Sr3Ti2SnO9 (P-3m1) / DD-RSH-CAM / calculated minimum direct energy gap 5.639 eV
tetragonal Al4AsSb3 (P-4m2, no. 115), -2% uniaxial deformation along [100] / LDA / calculated VBM–CBM gap 0.78 eV
monoclinic Al2Ir (C2/m, no. 12) / r²SCAN+SOC / mean atomic volume 14.5 Å³/atom
rhombohedral LuOsH6 (R-3m, no. 166) / HISS / calculated VBM–CBM gap 0.00 eV
orthorhombic platinum digermanide (Pnnm, no. 58), +2% equibiaxial strain in (001) / optB86b-vdW / density of electronic states g(E) within roughly 0.2 eV on either side of the Fermi level 0.383 states/eV per atom
Nb4B2SnS (P-6m2) / MS2 / density of electronic states g(E) within roughly 0.2 eV on either side of the Fermi level 0.392 states/eV per atom
wurtzite CdSe (P63mc), +0.8% biaxial strain in the (11-20) plane / PET-OMAD-S (machine-learned potential) / E_strain 0.721 meV per atom / mean in-plane stress (negative in compression) 0.532 GPa
cubic AgAlGe (F-43m, no. 216) / PET-OMAD-S (machine-learned potential) / wavenumber of the lowest-lying optical phonon at the Brillouin zone centre (negative if imaginary) 115.6 cm-1